Simulation summary

r2SCAN predicts that Sr$_8$Mn$_3$N$_9$ (P2$_1$/c) has a largest sphere-integrated spin magnetisation of 1.49 Bohr magnetons and a ΔE (lowest non-altermagnetic order minus lowest altermagnetic order) of -1.5 meV per magnetic atom.

r2SCAN predicts that La$_2$FeZnN (P4/mmm) has a largest sphere-integrated spin magnetisation of 2.22 Bohr magnetons.